DFT results

- ScTi5N4 (C2/m): r²SCAN ħω_p (intraband, unscreened) 3.05 eV, smallest principal Drude plasma energy ħω_p 2.22 eV, lowest-energy plasmon 14.27 eV, plasmonic quality factor −ε_1/ε_2 at 633 nm 0.08, solar absorptivity of the opaque material 46 %, luminous transmittance T_lum for a 10 nm thin film 29 %
- V12Rh3Si (Pmmm): r²SCAN ħω_p (intraband, unscreened) 2.51 eV, smallest principal Drude plasma energy ħω_p 1.67 eV, lowest-energy plasmon 16.67 eV, plasmonic quality factor −ε_1/ε_2 at 633 nm 0.21, solar absorptivity of the opaque material 32 %, luminous transmittance T_lum for a 10 nm thin film 11 %
- LaY2ScSb4 (P2/m): r2SCAN+rVV10 ħω_p (intraband, unscreened) 1.91 eV, smallest principal Drude plasma energy ħω_p 1.85 eV, lowest-energy plasmon 14.61 eV, solar absorptivity of the opaque material 59 %, luminous transmittance T_lum for a 10 nm thin film 34 %, bandwidth of hyperbolic dispersion 0.00 eV
- La2Pd2Ga (Immm): r²SCAN ħω_p (intraband, unscreened) 3.80 eV, smallest principal Drude plasma energy ħω_p 3.62 eV, lowest-energy plasmon 11.17 eV, plasmonic quality factor −ε_1/ε_2 at 633 nm 0.17, solar absorptivity of the opaque material 43 %, luminous transmittance T_lum for a 10 nm thin film 30 %
- Ag6AuSb (P-1): r²SCAN ħω_p (intraband, unscreened) 4.79 eV, smallest principal Drude plasma energy ħω_p 4.53 eV, plasmonic quality factor −ε_1/ε_2 at 633 nm 0.79, solar absorptivity of the opaque material 32 %, luminous transmittance T_lum for a 10 nm thin film 24 %, bandwidth of hyperbolic dispersion 0.00 eV
- EuPt2 (Fd-3m): r²SCAN ħω_p (intraband, unscreened) 4.17 eV, lowest-energy plasmon 12.72 eV, plasmonic quality factor −ε_1/ε_2 at 633 nm 0.16, solar absorptivity of the opaque material 40 %, luminous transmittance T_lum for a 10 nm thin film 20 %, mean interband ε″ (800–2500 nm) 34
- Hf3Ru4P4 (Immm): r²SCAN ħω_p (intraband, unscreened) 3.38 eV, smallest principal Drude plasma energy ħω_p 2.29 eV, lowest-energy plasmon 21.92 eV, solar absorptivity of the opaque material 48 %, luminous transmittance T_lum for a 10 nm thin film 24 %, bandwidth of hyperbolic dispersion 0.00 eV
- YRhCu4 (F-43m): r²SCAN ħω_p (intraband, unscreened) 3.75 eV, lowest-energy plasmon 12.77 eV, plasmonic quality factor −ε_1/ε_2 at 633 nm 0.06, solar absorptivity of the opaque material 37 %, luminous transmittance T_lum for a 10 nm thin film 21 %, mean interband ε″ (800–2500 nm) 45